First-principles data

formula, symmetry, method, ν (Hill average), Vickers hardness (empirical model) [GPa], aggregate compressional wave velocity V_P [km s⁻¹], aggregate shear-wave velocity V_S [km s⁻¹], θ_D from elastic constants [K], measured
diamond cubic Si, Fd-3m, GGA-PBE, 0.215, 9.463, 8.694, 5.241, 631.0, "Poisson's ratio 0.22 (diamond, single crystal), microindentation hardness 11.27 GPa, longitudinal speed of sound 9.05 km/s, transverse speed of sound 5.34 km/s, Debye temperature 645 K (diamond, 300 K)"